DFT results

first transition state (TS1) along the pathway by which HF breaks the Si–Ge bond of Si(OH)2F-GeH3 (a cluster representing SiGe) in water, 3 further explicit waters, etchant at 1 mol/L, associative path; at this point: Si-F forms and 2 H transfers / ωB97M-V/SMD//B3LYP-D4 / Si-Ge Wiberg bond order (bond to the leaving group) 0.89 / intrinsic atomic orbital charge on the central Si 1.62 e / intrinsic atomic orbital charge on the leaving Ge 0.14 e / Si-F Wiberg bond order (forming bond) 0.17